Simulation summary

reaction Al(CH3CH(CH2)CH3)3* → Al(CH3CH(CH2)CH3)2* + CH3CH(CH2)CH3* on Al/Sc-terminated Al3Sc(111) precovered with 6.9 Cl per nm², 2.03 nm² cell; r²SCAN+rVV10//rev-vdW-DF2 (remark: the same calculation in rev-vdW-DF2 missed its lab check on clean surfaces' barriers; the layer rearranges into a higher form than its reference, and a lower one may exist; any barrier to entering the layer is left out); energy of the transition state relative to the gas-phase reactant 0.02 eV
bare 4H-polytype SiC(11-20), surface Si atom (bonded to 3 C, and to N of the adsorbate; level with the adsorbate-free surface's top heavy atom) beside intact adsorbed pyridine, coverage 0.93 per nm²; r²SCAN+rVV10; shortest bond length Si-C 1.82 Å; longest bond length Si-C 1.93 Å; bond length Si-N (to the adsorbate) 1.76 Å
Li-doped zincblende Zn0.67Mg0.33O (8.33% cation substitution) with charge-compensating vacancies on 4.17% of the O sites, stress-free, one quasi-random Zn28Mg16Li4O46 cell; r²SCAN+rVV10; effective coordination number of O 4.0; mean bond length of O 1.955 Å
a-In–Ga–Zn–O with cation ratio In:Ga:Zn = 1:4:1, O atom (bonded to 3 Ga; 2.57 Å from the defect) at interstitial H (charge -1; as H on metal; nearest metals Ga at 1.6 Å, Ga at 1.8 Å, Zn at 2.8 Å, Ga at 3.1 Å and In at 3.2 Å); r²SCAN (remark: such values missed their lab check; a learned potential made the glass; usually not the lowest form at this charge); quadrupole coupling C_Q of ¹⁷O 6.12 MHz; field-gradient asymmetry η 0.02
isolated Ti adatom on Al(111) under 3% biaxial tensile strain; r²SCAN+rVV10; distance to the nearest Al atom (at its lowest site) 2.61 Å; height above the clean surface's outermost atom (at its lowest site) 1.93 Å; Bader charge (at its lowest site) 0.47 e; magnitude of its Hirshfeld spin moment (at its lowest site) 1.99 μB
the reaction WCl6(g) + 3 HCOOH(g) → W(s) + 3 CO2(g) + 6 HCl(g); rev-vdW-DF2 (remark: this method missed its lab check, putting depositions too far uphill); electronic reaction energy 1.32 eV; reaction free energy with each gas at 1 bar (200 °C) -2.40 eV; reaction free energy with each gas at 1 bar (300 °C) -3.05 eV; reaction free energy with each gas at 1 bar (400 °C) -3.71 eV
Ta(CH3)2(NH) adsorbed on the N-terminated (10-11) surface of ε-TaN; optB88-vdW//rev-vdW-DF2 (remark: the same calculation in rev-vdW-DF2 missed its lab check); formation energy (against Ta(s), CH4(g), NH3(g) and H2(g)) -1.90 eV
amorphous In-Zn-O with In:Zn = 1:3, O atom (bonded to 2 In and 2 Zn; 3.35 Å from the defect) at an O vacancy holding one H (charge -1; as H on metal; the missing O was bonded to 2 In and 2 Zn; nearest metals Zn at 2.1 Å, In at 2.2 Å, In at 2.3 Å, Zn at 2.8 Å and Zn at 3.0 Å); r²SCAN (remark: not checked against measurements; a learned potential made the glass; it may ionize in a larger cell; metals trap two of the electrons, and in HSE06 such forms are almost never as stable as charge +1; without the cell's charged background, about 0.2 eV higher per unit of positive charge; with the core hole its sign may differ); initial-state O 1s binding-energy shift (relative to its element's mean in the defect-free film) 0.07 eV; initial-state O 1s binding-energy shift (relative to the same atom without the defect) -0.09 eV